DFT results

1. H-passivated Si(001)-(2×1) with rebonded SB step edges, reaction SiH4(g) + H* → SiH3* + H2(g) (exchange with a surface group; the molecule's Si atom gives one of its own H atoms to the leaving group, and takes the surface's) at a surface Si atom that is rebonded to a step, lateral cell area of 4.73 nm²: r2SCAN+rVV10 length of the new Si-Si bond in the product 2.33 Å, length of the new Si-H bond in the product 1.49 Å